First-principles data

At the r²SCAN level, CdPb$_3$S$_3$Se [Pmmm, orthorhombic] shows a density ρ of 7.327 g/cm³, an avg. NN distance r$_{NN}$ of 2.903 Å, an a-axis lattice constant of 4.171 Å, a length of lattice vector b of 5.904 Å, a c-axis lattice parameter of 8.368 Å and a ⟨d$_{NN}$⟩ (Cd site, 6-fold coordination) of 2.873 Å. At the r2SCAN+D3(BJ) level, CaCd$_3$F$_4$Cl$_4$ [Pm, monoclinic] shows a density ρ of 4.285 g/cm³, an avg. NN distance r$_{NN}$ of 2.391 Å, an a-axis lattice constant of 6.717 Å, a length of lattice vector b of 3.864 Å, a c-axis lattice parameter of 9.164 Å and a β angle of the conventional unit cell of 104.2 deg. According to r²SCAN, Zr$_2$HfC$_2$N [P-3m1, trigonal] has a density ρ of 8.792 g/cm³, an avg. NN distance r$_{NN}$ of 2.310 Å, an a-axis lattice constant of 3.288 Å, a c-axis lattice parameter of 8.046 Å and a ⟨d$_{NN}$⟩ (Hf site, 6-fold coordination) of 2.333 Å. At the r²SCAN level, SrTiN$_2$ [R-3m, rhombohedral] shows a density ρ of 5.299 g/cm³, an avg. NN distance r$_{NN}$ of 2.256 Å, an a-axis lattice constant of 3.200 Å, a c-axis lattice parameter of 17.33 Å and a ⟨d$_{NN}$⟩ (Ti site, 6-fold coordination) of 2.151 Å. At the r²SCAN level, BaSr2TiSn2O9 [P3m1] shows a density ρ of 6.249 g/cm³, an avg. NN distance r$_{NN}$ of 2.158 Å, an a-axis lattice constant of 5.710 Å, a c-axis lattice parameter of 6.982 Å, an average distance between Ba and its 12 nearest neighbours of 2.869 Å and an average distance between Sr and its 12 nearest neighbours of 2.846 Å. According to PBEsol, Pb$_2$Hg$_2$STe$_3$ [R3m, rhombohedral] has a density ρ of 6.992 g/cm³, an avg. NN distance r$_{NN}$ of 2.828 Å, an a-axis lattice constant of 4.422 Å, a c-axis lattice parameter of 51.77 Å and a ⟨d$_{NN}$⟩ (Pb site, 4-fold coordination) of 3.097 Å. According to r²SCAN, ZrZn$_2$Ga [Fm-3m, cubic] has a density ρ of 7.315 g/cm³, an avg. NN distance r$_{NN}$ of 2.781 Å, an a-axis lattice constant of 6.422 Å and a ⟨d$_{NN}$⟩ (Zn site, 8-fold coordination) of 2.781 Å. At the HSE06 level, BaW2S6 [C2/m] shows a density ρ of 5.118 g/cm³, an avg. NN distance r$_{NN}$ of 2.411 Å, an a-axis lattice constant of 5.943 Å, a length of lattice vector b of 10.67 Å, a c-axis lattice parameter of 7.242 Å and a β angle of the conventional unit cell of 99.84 deg. According to r²SCAN, AlGa$_2$PO$_7$ [Cm, monoclinic] has a density ρ of 4.353 g/cm³, an avg. NN distance r$_{NN}$ of 1.693 Å, an a-axis lattice constant of 6.271 Å, a length of lattice vector b of 7.932 Å, a c-axis lattice parameter of 5.006 Å and a β angle of the conventional unit cell of 108.6 deg. According to r²SCAN, Pt$_2$InZn [Pmmm, orthorhombic] has a density ρ of 14.91 g/cm³, an avg. NN distance r$_{NN}$ of 2.762 Å, an a-axis lattice constant of 2.934 Å, a length of lattice vector b of 3.718 Å, a c-axis lattice parameter of 5.825 Å and a ⟨d$_{NN}$⟩ (In site, 12-fold coordination) of 2.853 Å. At the r²SCAN level, Ge$_7$Sn$_9$ [P3m1, trigonal] shows a density ρ of 5.525 g/cm³, an avg. NN distance r$_{NN}$ of 2.617 Å, an a-axis lattice constant of 4.360 Å, a c-axis lattice parameter of 28.78 Å and a ⟨d$_{NN}$⟩ (Sn site, 4-fold coordination) of 2.712 Å. At the r²SCAN level, InNbO4 [Cmcm] shows a density ρ of 5.076 g/cm³, an avg. NN distance r$_{NN}$ of 1.890 Å, an a-axis lattice constant of 6.014 Å, a length of lattice vector b of 8.874 Å, a c-axis lattice parameter of 6.662 Å and a ⟨d$_{NN}$⟩ (Nb site, 4-fold coordination) of 1.855 Å. According to PBEsol, MnCo$_4$InGa$_2$ [Pmmm, orthorhombic] has a density ρ of 9.286 g/cm³, an avg. NN distance r$_{NN}$ of 2.439 Å, an a-axis lattice constant of 2.945 Å, a length of lattice vector b of 4.076 Å, a c-axis lattice parameter of 8.118 Å and a ⟨d$_{NN}$⟩ (Ga site, 14-fold coordination) of 2.678 Å. At the r²SCAN level, rock-salt LaO [Fm-3m] (-3% biaxial strain in the (001) plane) shows a density ρ of 7.883 g/cm³, an avg. NN distance r$_{NN}$ of 2.497 Å, a shortest O nearest-neighbour distance of 2.497 Å, a maximum first-shell O–neighbour separation r$_{max}$ of 2.616 Å and a relative change in the (001) interplanar spacing of 1.633 %. At the r²SCAN level, Nb$_2$PtAu [P4/mmm, tetragonal] shows a density ρ of 14.36 g/cm³, an avg. NN distance r$_{NN}$ of 2.826 Å, an a-axis lattice constant of 3.997 Å, a c-axis lattice parameter of 4.183 Å and a ⟨d$_{NN}$⟩ (Au site, 12-fold coordination) of 2.871 Å. At the r²SCAN level, Ba$_2$AuSb [Fm-3m, cubic] (under biaxial strain of +4.5% in the (001) plane) shows a density ρ of 6.512 g/cm³, an avg. NN distance r$_{NN}$ of 3.666 Å, a shortest Ba nearest-neighbour distance of 3.666 Å, a maximum first-shell Ba–neighbour separation r$_{max}$ of 3.666 Å and a relative change in the (001) interplanar spacing of -1.844 %. According to r²SCAN, K$_4$InI$_4$Br [Cm, monoclinic] has a density ρ of 3.344 g/cm³, an avg. NN distance r$_{NN}$ of 3.421 Å, an a-axis lattice constant of 15.62 Å, a length of lattice vector b of 6.987 Å, a c-axis lattice parameter of 11.04 Å and a β angle of the conventional unit cell of 134.9 deg. At the HSE06 level, Rb$_3$BrI$_2$ [P-3m1, trigonal] shows a density ρ of 3.376 g/cm³, an avg. NN distance r$_{NN}$ of 3.619 Å, an a-axis lattice constant of 5.147 Å, a c-axis lattice parameter of 12.65 Å and a ⟨d$_{NN}$⟩ (Rb site, 6-fold coordination) of 3.645 Å. At the r²SCAN level, Pt$_2$PdCu$_3$ [P4/mmm, tetragonal] shows a density ρ of 14.20 g/cm³, an avg. NN distance r$_{NN}$ of 2.624 Å, an a-axis lattice constant of 2.763 Å, a c-axis lattice parameter of 10.53 Å and a ⟨d$_{NN}$⟩ (Pd site, 12-fold coordination) of 2.668 Å. At the HSE06 level, CsLiCdO$_2$ [C2/m, monoclinic] shows a density ρ of 5.488 g/cm³, an avg. NN distance r$_{NN}$ of 2.257 Å, an a-axis lattice constant of 11.54 Å, a length of lattice vector b of 3.630 Å, a c-axis lattice parameter of 9.110 Å and a β angle of the conventional unit cell of 115.7 deg. At the r²SCAN level, Ag$_3$Au$_3$O$_4$ [R-3m, rhombohedral] shows a density ρ of 9.819 g/cm³, an avg. NN distance r$_{NN}$ of 2.023 Å, an a-axis lattice constant of 6.556 Å, a c-axis lattice parameter of 13.34 Å, an average distance between Au and its 2 nearest neighbours of 2.018 Å and an average distance between Ag and its 2 nearest neighbours of 2.028 Å. According to r²SCAN, CuAl$_2$Si [P6$_3$/mmc, hexagonal] has a density ρ of 3.971 g/cm³, an avg. NN distance r$_{NN}$ of 2.535 Å, an a-axis lattice constant of 4.185 Å, a c-axis lattice parameter of 8.027 Å and a ⟨d$_{NN}$⟩ (Cu site, 3-fold coordination) of 2.416 Å. In the lab, ZnF2 (P42/mnm) shows a density of 4.95 g/cm³ (298 K) and a = 4.715, c = 3.131 Å. At the PBEsol level, rutile ZnF$_2$ shows a density ρ of 4.907 g/cm³, an a-axis lattice constant of 4.722 Å, a c-axis lattice parameter of 3.138 Å and a ⟨d$_{NN}$⟩ (Zn site, 6-fold coordination) of 2.039 Å. According to r2SCAN+D3(BJ), InSbTe$_3$ [Cmc2$_1$, orthorhombic] has a density ρ of 6.318 g/cm³, an avg. NN distance r$_{NN}$ of 2.938 Å, an a-axis lattice constant of 4.261 Å, a length of lattice vector b of 21.11 Å, a c-axis lattice parameter of 7.238 Å and a mean radius of the first coordination shell around the tellurium site of 3.043 Å.